Simulation summary

| formula | system | method | remark | E_seg relative to the most stable bulk Ru site (negative = bound) [eV] |
|---|---|---|---|---|
| Zn diffusion along the coincidence interface of Ru(0001) with Si-terminated 3C-SiC(111) | domain-matched at 4:3 surface unit cells, 30° twist, SiC carrying strains of 1.4% and 1.4% | RPBE | the same calculation in r2SCAN missed its lab check; an idealized interface | -0.71 |
| boundary diffusion of Ge in hcp Ru along the (11-21)[1-100] symmetric tilt boundary | - | RPBE | the same calculation in r2SCAN missed its lab check | -0.66 |